First-principles data

Task: estimate the r²SCAN result for a neutral O vacancy in Lu5Sn3O [Fmmm] (36-atom cell).
Answer: avg. 1NN radial relaxation around the defect (+ outward, − inward) -0.028 Å and largest atomic shift in the host crystal 0.033 Å

Q: What does r2SCAN+D3(BJ) give for a substitutional Bi impurity at the Se site (BiSe) (site 1 of 3) in Se6TaTe2W3 [#25] (2.78% Bi substitution)?
A: The unit-cell edge length a is 3.404 Å, the lattice parameter b is 13.32 Å, the c lattice constant is 5.902 Å, the avg. dopant–NN distance (3 neighbors) is 2.838 Å and the atomic volume change ΔΩ/Ω0 is 0.546 %.

Task: estimate the HSE result for the (11-20) facet of AuCo2Cu3Sn6 [#149] (7.0 Å thick film).
Answer: density of states within about 0.2 eV of the Fermi energy 0.279 states/eV per atom

Task: estimate the PET-OMat-S (machine-learned potential) result for the (010) facet of HgMgS3Zn [#44] (4.0 Å thick film).
Answer: γ_surf 0.28 J/m^2

Task: estimate the HSE result for a neutral At monovacancy (VAt) in AtFr [#221] (supercell of 32 atoms) (remark: doubtful: the k-mesh, or the interpolation on it, may be too coarse).
Answer: calculated largest gap near EF 2.933 eV

Task: estimate the r²SCAN result for the (10-10) facet of Nb2TiZn6 [#191] (18.9 Å thick film).
Answer: workfunction 4.79 eV

Task: estimate the DFT-LDA result for Al2Ti [#59].
Answer: density of states within about 0.2 eV of the Fermi energy 0.733 states/eV per atom

Q: What does GGA-PBEsol give for a substitutional Ag impurity at the Ir site (AgIr) in Ge2Ir2Sr [#139] (1 out of 10)?
A: The density of states within about 0.4 eV of the Fermi energy is 0.390 states/eV per atom.

Q: What does GGA-PBEsol give for KSrCaBiO5 [Imm2] (remark: doubtful)?
A: The directionally averaged hole effective mass (harmonic mean) is 2.260 mₑ.

Q: What does r2SCAN+SOC give for the (100) surface of LuAgTe2 [P-421m] (13.7 Å film)?
A: The VBM depth below vacuum is 5.52 eV.

Q: What does GGA-PBEsol give for GeHfO4 [#141]?
A: The stiffness matrix element C33 is 463.9 GPa, the stiffness matrix element C44 is 92.22 GPa, the highest zone-center phonon frequency of the computed cell is 896.9 1/cm, the Hill-averaged Poisson ratio is 0.315, the speed of sound (longitudinal, polycrystalline) is 6.686 km/s and the aggregate shear-wave velocity VS is 3.475 km/s.

Q: What does r²SCAN give for the (11-20) facet of AgCu3Ni [#160] (5.2 Å thick film)?
A: The mean nearest-neighbour distance is 2.434 Å, the separation of the film's two opposite outermost atomic planes is 4.411 Å and the shortest interatomic distance is 2.328 Å.